Calculations on gaseous MoO2(SiCl3)F with ωB97X-D3(BJ) (remark: a species has a lower, rearranged form) yield an electric dipole magnitude of 0.89 D. With ωB97X-D3(BJ), we obtain for gaseous SiCl3CH3 an electric dipole magnitude of 2.03 D. Calculations on gaseous Ca(NEt2)2 with PBE0-D3(BJ) yield a dipole moment of the molecule, μ of 3.28 D, an energy of the highest occupied molecular orbital of -4.79 eV, a calculated HOMO-LUMO energy gap of 3.83 eV, an E_ZPVE of 716.5 kJ/mol, an entropy at 298 K and standard pressure of 531 J/(mol K) and a calculated harmonic wavenumber of the strongest IR absorption band of 2898 cm⁻¹. Calculations on gaseous As(OH)3 (name: trihydroxyarsine) with ωB97M-V without VV10//ωB97X-D3(BJ) yield a permanent dipole moment (PDM) of 1.87 D.